- Cu2BiAlOSe3 in P1: DFT-PBEsol (remark: doubtful: it relaxed to a cell whose proportions differ from the given one's by over 8%) bulk modulus 70 GPa